Simulation summary

We ran ωB97M-V/SMD//B3LYP-D4 on the aqueous cleavage of the Hf-O bond of Hf(OH)3-OZr(OH)3 (a cluster model of doped or mixed HfO2) by F⁻ (3 further explicit waters, etchant at 1 mol/L, a path on which the metal first binds the new group) (remark: this method missed its lab check; the change with temperature is unreliable; the metal has fewer neighbors than in many solids, so may react far more easily than its film; the metal may hold too few waters; ωB97M-V's barriers on metals are below measured ones; forms with a further bridge, which can be much lower, were left out) and found that its Gibbs energy barrier at 80 °C (largest rise from the reactants or any minimum reached first) is 62.3 kJ/mol and its log10 of the Eyring rate per bond in s⁻¹ (80 °C, 1 mol/L of etchant) is 3.6.
We ran rev-vdW-DF2//r²SCAN+rVV10 on the reaction (O)2HfCl2* + H2O → (O)2HfCl(OH)* + HCl (co-reactant's ligand exchange; following O-H* + HfCl4 → O-HfCl3* + HCl and then O-H* + O-HfCl3* → (O)2HfCl2* + HCl; the grafted Hf is bonded to two O of the surface) on hydroxylated monoclinic HfO2(-111), with 2.3 terminal OH and 2.3 bridging OH per nm² (1.31 nm² cell) (remark: not checked against measurements; the reference surface relaxed to a lower form) and found that its adsorption energy before reaction (negative if bound) is -1.41 eV, its reaction energy (from the separated reactants to the separated products) is 0.38 eV, its reaction energy (from the separated reactants to the separated products, at the best site found) is 0.27 eV, its reaction energy (from the separated reactants to the adsorbed products, before desorption) is 0.28 eV and its desorption energy of the gaseous product is 0.10 eV.
We ran LAK + Boltzmann transport with a constant relaxation time on Lu$_3$Cu$_4$Ge$_4$ in Immm (r2SCAN structure, axes a < b < c) (remark: the same calculation in r2SCAN missed its lab check on Hall coefficients for a constant mean free path; a component's sign depends on the scattering that is assumed; so anisotropic that a polycrystal's value can lie far from the mean) and found that its ordinary weak-field Hall coefficient at 295 K (negative if electron-like) (field along a) is 6.25 ×10⁻¹⁰ m³/C, its ordinary weak-field Hall coefficient at 295 K (negative if electron-like) (field along b) is -0.083 ×10⁻¹⁰ m³/C, its ordinary weak-field Hall coefficient at 295 K (negative if electron-like) (field along c) is 9.46 ×10⁻¹⁰ m³/C and its ordinary weak-field Hall coefficient at 295 K (negative if electron-like) (averaged over directions) is 5.21 ×10⁻¹⁰ m³/C.
We ran LAK ΔSCF on r²SCAN geometries on an In atom (neighbours O at 2.07, 2.13, 2.19, 2.22, 2.25 and 2.36 Å; nearest metal Ga at 3.17 Å; 2.63 Å from the defect) at interstitial H (charge +1; as a hydroxyl; nearest metals Zn at 2.4 Å, In at 2.6 Å, In at 2.7 Å, In at 2.8 Å and In at 2.8 Å) in a-InGaZnO$_4$ cooled at a rate of 3 × 10¹² K/s (remark: not checked against measurements; a learned potential made the glass; without the cell's charged background, about 0.2 eV higher per unit of positive charge) and found that its core-level In 3d binding-energy shift (relative to its element's mean in the defect-free film) is -0.05 eV.
When Si-doped polar orthorhombic ZrO$_2$ (Pca2₁) with Si on 6.25% of cation sites ((001) film at -3% biaxial strain, one quasi-random Zr30Si2O64 cell, single domain, axis 1 the long one and 3 along the polarization as counted from fluorite) is calculated with r²SCAN+rVV10 (remark: functionals disagree widely), the clamped-ion piezoelectric constant e33 is 0.59 C/m² and the internal-strain part of the piezoelectric constant e33 is -0.58 C/m².
We ran r²SCAN+rVV10 with PBEsol's Born charges and ε∞ on rutile TiO2 with 2 Y for Ti and 1 O vacancy in 8 formula units (lowest arrangement found, (001) film at +2% biaxial strain, space group Imm2, the ideal rutile cell's axes a ≤ b, single domain at 0 K and fixed strain) (remark: this method missed its lab check; undoped rutile TiO2 comes out much too soft) and found that its permittivity between fields of ±1 MV/cm (normal to the film) is 39.3, its polarization induced by 1 MV/cm (normal to the film) is 3.39 μC/cm² and its energy density stored at 1 MV/cm (normal to the film) is 1.69 J/cm³.
When the etch reaction GaF3(s) + CH4(g) → GaF2(CH3)(g) + HF(g) of bulk GaF3 in R-3c is calculated with RPBE//r²SCAN+rVV10 (remark: only r2SCAN+rVV10 has a lab check's verdict), the overall reaction energy per atom removed is 1.63 eV.
We ran RPBE ΔSCF on r²SCAN+rVV10 geometries on a surface Al atom (bonded to 6 Ru and 3 Al, and to S of the adsorbate; 0.1 Å above the adsorbate-free surface's top heavy atom) beside intact adsorbed SOCl2 on clean (110)-oriented RuAl surface (coverage 1.00 per nm²) (remark: its lab check passed, but had no case like this; partly dissociated, with a bond stretched by over 18%; its calibration, in a metal, may not carry over; at best metastable, as a reacted form is lower) and found that its core-level Al 2p3/2 binding energy (from the Fermi level, calibrated to one measured line) is 72.11 eV.
We ran HSE06 + Boltzmann transport with a constant mean free path on Pd3Pb2As in Cmc21 (r2SCAN structure, axes c < b < a) (remark: the same calculation in r2SCAN missed its lab check) and found that its ordinary weak-field Hall coefficient at 295 K (negative if electron-like) (field along a) is -5.73 ×10⁻¹⁰ m³/C, its ordinary weak-field Hall coefficient at 295 K (negative if electron-like) (field along b) is -3.83 ×10⁻¹⁰ m³/C, its ordinary weak-field Hall coefficient at 295 K (negative if electron-like) (field along c) is -5.52 ×10⁻¹⁰ m³/C and its ordinary weak-field Hall coefficient at 295 K (negative if electron-like) (averaged over directions) is -5.03 ×10⁻¹⁰ m³/C.
We ran r²SCAN+rVV10//rev-vdW-DF2 on the reaction HCN* → CH* + N* on Si-terminated TaSi2(10-12) (remark: the same calculation in rev-vdW-DF2 missed its lab check) and found that its activation barrier from the adsorbed reactant is 0.92 eV and its energy of the transition state relative to the gas-phase reactant is -1.30 eV.
When gaseous MoH(CO) (name: carbonylhydridomolybdenum) is calculated with B2GP-PLYP-D3(BJ)//ωB97X-D3(BJ) (remark: not checked against measurements; spin-contaminated), the vertical electron affinity is 0.59 eV.
We ran rev-vdW-DF2 on SiH4 adsorbed on Si-terminated C54-TiSi2(111) precovered with 8.8 Si per nm² (1.36 nm² cell) (remark: this method missed its lab check on clean surfaces) and found that its adsorption energy (negative if bound) is -0.22 eV.
We ran LAK on r²SCAN geometries on a Zn atom (bonded to 4 O; 3.61 Å from the defect) at interstitial H (charge +1; as a hydroxyl; nearest metals Ga at 2.3 Å, Zn at 2.4 Å, Zn at 2.5 Å, Zn at 2.6 Å and In at 3.1 Å) in amorphous In-Ga-Zn oxide (In:Ga:Zn = 1:1:2) (remark: such values missed their lab check; a learned potential made the glass) and found that its quadrupole coupling C_Q of ⁶⁷Zn is 15.9 MHz.
When GaCl3 adsorbed on non-crystalline Al$_2$O$_3$ with 7.2 surface OH groups per square nanometer (1.11 nm² cell) is calculated with optB88-vdW//r²SCAN+rVV10 (remark: not checked against measurements; includes a surface proton's move; one patch of a glass that a learned potential made; the slab has a lower form), the molecular adsorption energy (negative if bound) is -2.04 eV.
We ran r2SCAN meta-GGA on an O atom (bonded to 2 In, 1 Ga and 1 Zn at 1.87 to 2.26 Å) in a-InGaZnO (In:Ga:Zn = 2:1:1) (defect-free, quenched sample 3) (remark: such values missed their lab check; a learned potential made the glass) and found that its quadrupole coupling C_Q of ¹⁷O is 2.28 MHz and its field-gradient asymmetry η is 0.69.
We ran rev-vdW-DF2 on an ordered monolayer of the thiol C10H5F17S (R-SH → RS* + ½ H2, R = 1H,1H,2H,2H-perfluorodecyl) on bare Au(111) (remark: not checked against measurements; without the metal adatoms that real thiolates bind; without the herringbone reconstruction; a small difference, which magnifies errors) and found that its reaction energy per added molecule (on going from 2.29 to 2.75 per nm², negative if favourable) is -1.1 eV and its reaction energy per added molecule (on going from 2.75 to 3.43 per nm², negative if favourable) is -1.1 eV.
When the reaction MoCl5 → MoCl4* + Cl* at a full inhibitor layer of hexanethiol (bound by HexSH → C6H13* + S* + ½ H2; 2.6 per nm²) on bare Mo(110) (1.54 nm² cell, gas at 10 Pa) is calculated with transition-state theory on rev-vdW-DF2//r²SCAN+rVV10 (remark: not checked against measurements; an upper limit; the inhibitors move aside, over an unknown barrier; with estimated vibrations), the log10 of the reaction probability per collision (400 °C) is 0.0.
We ran HSE06 hybrid DFT on the ($\mathrm{N_{O}}$–$\mathrm{Si_{Ga}}$) defect complex in beta-Ga$_2$O$_3$ in C2/m (in its lowest form at each charge) (remark: not checked against measurements) and found that its change in formation energy at a hydrostatic volume change of -1.5% (charge 0) is -56 meV, its change in formation energy at a hydrostatic volume change of +1.5% (charge 0) is 54 meV, its change in formation energy at -2% biaxial strain in the (001) plane (charge 0) is -63 meV, its change in formation energy at +2% biaxial strain in the (001) plane (charge 0) is 68 meV, its change in formation energy at -1% strain under uniaxial stress along [100] (charge 0) is 22 meV and its change in formation energy at +1% strain under uniaxial stress along [100] (charge 0) is -23 meV.
We ran PBEsol on r²SCAN+rVV10 geometries on a Pca2_1 Hf$_{0.5}$Zr$_{0.5}$O$_2$ (110) slab in vacuum (8 cation layers) (polar axis c, Hf and Zr in alternate planes, with 3 × (O replaced by 2 F) on each face per 37 Å² cell) (remark: not checked against measurements) and found that its energy of the crystal that it was cut from relative to the bulk monoclinic (P21/c) phase is 55.8 meV per cation.
When S substituting for Si at the coincidence interface of Si-terminated CoSi2(111) with Ru(0001) (substituting on the most compressed Si site, one solute atom per 0.86 nm², matched at 7:13 surface cells, rotated by 5.2°, Ru strained by 2% and 2%) is calculated with r2SCAN meta-GGA (remark: not checked against measurements; an idealized interface, with no sites tried inside the Ru), the segregation energy from a substitutional site in bulk CoSi2 (negative if bound) is 0.00 eV.
We ran r²SCAN + Landauer transport on NiAl (CsCl prototype) with Ni replaced by P at the Σ5 [001](210) STGB (1.36 solute atoms per nm²) (remark: this method missed its lab check on pure metals' clean boundaries; may not be converged) and found that its specific resistance added to the clean boundary's is 0.209 fΩ m², its specific resistance is 1.03 fΩ m², its mean electron reflection probability is 51.1 % and its Landauer conductance per area is 0.4978 ×10¹⁵ S/m².
When Al(CH3)Cl adsorbed on Al-terminated Al3Ta(110) is calculated with optB88-vdW//rev-vdW-DF2 (remark: the same calculation in rev-vdW-DF2 missed its lab check), the formation energy (against Al(s), CH4(g), HCl(g) and H2(g)) is -1.60 eV.
We ran harmonic transition-state theory on RPBE//rev-vdW-DF2 on the dissociation of Ru(cyclo[CCHCHCHCHCH])(CHD)* into Ru(CHD)* and cyclo[CCHCHCHCHCH]* on the Ru(10-15) surface (chd: 1,3-cyclohexadiene) and found that its log10 of the forward rate constant in s⁻¹ (200 °C) is 1.2, its log10 of the forward rate constant in s⁻¹ (300 °C) is 3.3, its log10 of the forward rate constant in s⁻¹ (400 °C) is 4.7 and its log10 of the backward rate constant in s⁻¹ (300 °C, per site at unit coverages) is 1.0.
We ran HSE06 + one-dimensional multiphonon theory on the ($\mathrm{P_{Si}}$–$\mathrm{H_{i}}$) defect complex in 4H-SiC (on the hexagonal site of Si, net spin 1 μB at charge +1 and 0 μB at charge 0, in a metastable form at charge 0) (remark: one charge is never the lowest (negative U); other routes probably dominate; such values missed their lab check badly, and real capture can be far faster) and found that its direct multiphonon capture cross-section at 300 K (hole capture at charge 0) is 8.1e-21 cm², its direct multiphonon capture cross-section at 150 K (hole capture at charge 0) is 7.6e-21 cm², its direct multiphonon capture cross-section at 450 K (hole capture at charge 0) is 1.2e-20 cm², its direct multiphonon capture coefficient at 300 K (hole capture at charge 0) is 7.4e-14 cm³/s and its activation energy of the capture cross-section near 300 K (hole capture at charge 0) is 0.02 eV.